According to DD-RSH-CAM with spin-orbit coupling, cubic CsK$_2$Sb has a theoretical smallest vertical gap relative to the band gap E$_g$, both from DD-RSH-CAM of 0.00 eV.
At the r2SCAN level, cubic TbN (No. 225) (remark: 4f moments left out) shows a magnetic moment of 0.0 μB/atom. Experimentally, it has a saturation moment per atom of 3.15 μB (0 K).
At the r²SCAN+rVV10 level, hexagonal Ba$_2$Cu$_2$I (No. 187) shows a formation energy from the elements of -0.7 eV atom⁻¹.
At the HSE06 level, orthorhombic GeSO$_4$ (No. 62) shows a theoretical energy gap of 6.0 eV.
At the PBEsol level, tetragonal AcCuBi$_2$ (No. 129) shows a formation energy from the elements of -0.5 eV atom⁻¹.
According to r2SCAN, orthorhombic TlIn$_2$Cl$_3$ (No. 63) has an electron effective mass of 0.30 m0.
At the r2SCAN level, TiMo2AlC2 (P63/mmc) shows a theoretical energy gap of 0.0 eV.
At the r2SCAN level, rhombohedral LiOCN (No. 160) shows a V/N of 11 Å3/atom.
At the r2SCAN level, tetragonal ThRh$_2$B$_2$C (No. 139) shows a r2SCAN resistivity of a square wire of width 8 nm at 300 K of 27.8 μΩ cm.
According to r2SCAN, trigonal ScNb$_2$Ru$_3$ (No. 164) has a magnetic moment of 0.0 μB/atom.
According to r²SCAN+rVV10 with independent particles and G0W0's gap, Cs2Sn2S5 (P-43m) (gap: G0W0, wavelength: 589, thickness: 500) has a polarization-dependent absorption edge shift of 0.00 eV, an optical absorption coefficient α at 589 nm of 0.00 per μm, an ε$_∞$ (IPA) of 3.50 and an Abbe no. of 21.3.
According to r2SCAN, tetragonal CsPd$_2$H$_4$ (No. 123) has a magnetic moment of 0.0 μB/atom.